## calcium fluoroberyllate in I4_1/a, temperature: 100, mass of: Ca, mass: 88.9
Boltzmann equation in the hybrid HSE06, with Ca's mass set to 88.9 results
average lattice thermal conductivity at 100 K from the Boltzmann transport equation (HSE06, mass of one element changed): 10.97 W/m·K
largest principal value of the HSE06 BTE lattice thermal conductivity tensor at 100 K after mass substitution on one element: 12.44 W/m·K
smallest principal value of the HSE06 BTE lattice thermal conductivity tensor at 100 K with the mass of one element artificially altered: 8.02 W/m·K
HSE06 BTE anisotropy factor of κ_lat (max/min over directions) at T = 100 K with the mass of one atomic species changed: 1.55
isotopically pure κ_lat at 100 K (orientational average, phonon BTE, HSE06, mass substitution on one element): 11.19 W/m·K
phonon ⟨Γ/ω⟩ at 100 K (HSE06, BTE, modified mass for one element): 0.61 %